RPBE ΔSCF on r²SCAN+rVV10 geometries run on clean RuAl(110), surface Ru atom (bonded to 6 Al and 4 Ru, and to 2 Cl of the adsorbate; 0.2 Å above the adsorbate-free surface's top heavy atom) beside reacted SiCl4 (split into Cl2Si (on Ru) and 2 × Cl (on Al and Ru)), θ = 1.00 nm⁻² (remark: its lab check passed, but had no case like this; its calibration, in a metal, may not carry over; other products may be lower) finished: binding energy of the Ru 3d5/2 photoemission line (zero at the Fermi level, calibrated using one measured line) = 278.89 eV
PBEsol ΔSCF on r²SCAN+rVV10 geometries run on bare Ru(0001), surface Ru atom (bonded to 9 Ru, and to S of the adsorbate; level with the adsorbate-free surface's top heavy atom; one of 2 alike) beside reacted MeSH (split into CH3S (on Ru) and H (on Ru)), coverage 0.99 per nm² (remark: its lab check passed, but had no case like this; other products may be lower) finished: binding energy of the Ru 3d5/2 photoemission line (zero at the Fermi level, calibrated using one measured line) = 279.73 eV, Ru 3d5/2 binding energy shift relative to the substrate peak = -0.26 eV